DFT results

S<sub>4</sub>Se<sub>6</sub>Ti<sub>2</sub>W<sub>3</sub> (P3m1, No. 156); r²SCAN+rVV10; density of states within about 0.4 eV of the Fermi energy 0.381 states/eV per atom; G<sub>H</sub> 31.44 GPa; VRH-averaged elastic modulus E 76.27 GPa; C<sub>11</sub> 155.1 GPa; C<sub>12</sub> 18.43 GPa; C<sub>13</sub> 18.73 GPa